Simulation summary

r2SCAN meta-GGA gives TiRuIrSn [I-4m2] a DOS within ~0.4 eV of E_F of 0.328 states/eV per atom.

r2SCAN+SOC predicts that a neutral vacancy on the Nb sublattice in HfTa2Nb2C5 [R-3m] (cell size N_atoms = 40) has a DOS within ~0.4 eV of E_F of 0.269 states/eV per atom.

r2SCAN meta-GGA gives CaAg3Ga3 [P2_1/m] a DOS within ~0.4 eV of E_F of 0.346 states/eV per atom.

HSE06 hybrid DFT predicts that Zr5Sn3N [P6_3/mcm] has a DOS within ~0.4 eV of E_F of 0.411 states/eV per atom.

r2SCAN+SOC gives Au2Cu8Si [C2/m] a DOS within ~0.4 eV of E_F of 0.296 states/eV per atom.

DFT-LDA gives PtNi6Ge [P-6m2] a DOS within ~0.4 eV of E_F of 1.531 states/eV per atom, a spin polarisation of the electronic states near the Fermi level of -9.86 % and a maximum atom-resolved spin moment of 0.175 μ_B.

DFT (PBEsol) gives B substituting for N in CaNiN [P42/mmc] (1 in 8) a DOS within ~0.4 eV of E_F of 0.423 states/eV per atom.

HSE06 hybrid DFT gives Sn substituting for Ga (next to 12 Ga) in HfGa7 [Fm-3m] (1 in 28) a DOS within ~0.4 eV of E_F of 0.388 states/eV per atom.

r2SCAN+SOC predicts that Li substituting for Mg in MgPtAgGa [F-43m] (1 in 8) has a DOS within ~0.4 eV of E_F of 0.303 states/eV per atom.

DFT (PBEsol) predicts that a substitutional I impurity at the Te site in Pd7GaAs2Te2 [I4/mmm] (on 1 of 4 sublattice sites) has a DOS within ~0.4 eV of E_F of 0.341 states/eV per atom.

HSE06 hybrid DFT gives a substitutional Al impurity at the Zn site (site 1 of 2) in SrAg6Zn6 [C2/m] (on 1 of 12 sublattice sites) a DOS within ~0.4 eV of E_F of 0.275 states/eV per atom.

DFT (PBEsol) gives TaMoCN [P3m1] a DOS within ~0.4 eV of E_F of 0.317 states/eV per atom.

mBEEF gives Cr7Se8 [C2/m] a DOS within ~0.4 eV of E_F of 0.455 states/eV per atom, a spin polarisation of the electronic states near the Fermi level of 9.10 % and a maximum atom-resolved spin moment of 3.578 μ_B.

DFT (PBEsol) predicts that a neutral Cr vacancy (next to 8 Cr) in WCr3 [P4/mmm] (32-atom cell) has a DOS within ~0.4 eV of E_F of 0.774 states/eV per atom, a total spin moment per cell of 0.000 μ_B and a maximum atom-resolved spin moment of 0.000 μ_B.

r2SCAN+SOC gives a substitutional Y impurity at the Gd site in GdCoC [P4_2/mmc] (dopant: Y, 25%) a DOS within ~0.4 eV of E_F of 0.487 states/eV per atom, a total spin moment per cell of 24.36 μ_B, a maximum atom-resolved spin moment of 6.725 μ_B and a maximum magnitude of the site-projected orbital moment of 0.027 μ_B.

AM05 predicts that a substitutional Ti impurity at the Ir site (site 1 of 2) in NbIr [Pmma] (on 1 of 12 sublattice sites) (remark: doubtful: the average over energy may be far from the value at the Fermi level itself, and can even change the other way) has a DOS within ~0.4 eV of E_F of 0.872 states/eV per atom.

HSE06 hybrid DFT gives a substitutional Hf impurity at the La site (4-fold site) in La3Rh2 [R-3] (on 1 of 18 sublattice sites) a DOS within ~0.4 eV of E_F of 0.649 states/eV per atom.

r2SCAN meta-GGA gives a neutral O interstitial in Mg3Y3IrCuZn [P3] (cell size N_atoms = 27) a DOS within ~0.4 eV of E_F of 0.669 states/eV per atom.

HSE06 hybrid DFT predicts that a substitutional K impurity at the Ba site in Ba3Mg4Zn4 [I-42m] (on 1 of 9 sublattice sites) has a DOS within ~0.4 eV of E_F of 0.692 states/eV per atom.

v2-sregTM predicts that a substitutional Mo impurity at the Au site in A15 Ti3Au (dopant: Mo, 12.5%) has a DOS within ~0.4 eV of E_F of 1.221 states/eV per atom.

DFT (PBEsol) predicts that W2MoGe3Si3 [Cm] has a DOS within ~0.4 eV of E_F of 0.192 states/eV per atom.

HSE06 hybrid DFT gives a substitutional W impurity at the Ti site in cubic TiAl3 (dopant: W, 6.25%) a DOS within ~0.4 eV of E_F of 0.438 states/eV per atom.

DFT (PBEsol) predicts that the neutral Ba self-interstitial in Ba2Pd6AlB [C2/m] (cell size N_atoms = 30) has a DOS within ~0.4 eV of E_F of 0.388 states/eV per atom.

rev-vdW-DF2 predicts that V3W4C2N5 [P3m1] has a DOS within ~0.4 eV of E_F of 0.315 states/eV per atom.

vdW-DF-C09 predicts that a neutral vacancy on the Rh sublattice in Y2Rh3Si [P6_3/mmc] (cell size N_atoms = 36) has a DOS within ~0.4 eV of E_F of 0.537 states/eV per atom.

r2SCAN meta-GGA predicts that a substitutional Au impurity at the Pd site in NbRh2Pd [P4/mmm] (on 1 of 8 sublattice sites) has a DOS within ~0.4 eV of E_F of 0.614 states/eV per atom.

HSEsol predicts that a neutral vacancy on the Pt sublattice in TiPtAu [I4mm] (cell size N_atoms = 27) (remark: doubtful: the average over energy may be far from the value at the Fermi level itself, and can even change the other way) has a DOS within ~0.4 eV of E_F of 0.308 states/eV per atom.

SCAN+rVV10 gives a neutral Sc-on-Y antisite in Y2Sc2BBr5 [C2/m] (30-atom cell) a DOS within ~0.4 eV of E_F of 0.390 states/eV per atom.

mBEEF gives a neutral vacancy on the Ge sublattice in Pd2Ge [I4/mmm] (cell size N_atoms = 24) a DOS within ~0.4 eV of E_F of 0.315 states/eV per atom.

DFT (PBEsol) predicts that CaPd4Al6 [P-6m2] has a DOS within ~0.4 eV of E_F of 0.359 states/eV per atom.

r2SCAN+SOC gives HfTi3C2 [P6_3/mmc] a DOS within ~0.4 eV of E_F of 0.588 states/eV per atom.

MS-PBEl gives WMo5Al2 [P-4m2] a DOS within ~0.4 eV of E_F of 0.429 states/eV per atom.